Task: estimate the r²SCAN result for a neutral Te-on-As antisite in La2AsTe [P4/mmm] (32-atom cell).
Answer: mean radial shift ⟨Δr⟩ of the defect's first neighbours (negative if inward) 0.151 Å and maximum host-atom displacement 0.164 Å

Q: What does r²SCAN give for a two-dimensional (2D) nanosheet of NpSeO5?
A: The ionization energy is 6.78 eV.

Q: What does HSE give for a neutral Ba vacancy (site 1 of 2) in Ba3ScTi2O9 [P-3m1] (30-atom cell, from the pure elements) (remark: doubtful: it includes the strain energy of another functional's geometry)?
A: The formation energy is 8.61 eV.

Q: What does r2SCAN+D3(BJ) give for monoclinic ordered In0.75Ga0.25Te0.5S0.5 [Pm, monoclinic]?
A: The mass density is 5.124 g/cm^3, the average nearest-neighbour interatomic distance is 2.595 Å, the unit-cell parameter a is 7.005 Å, the b lattice parameter is 4.033 Å, the lattice parameter c is 8.720 Å and the lattice angle β of the conventional cell is 105.2 deg.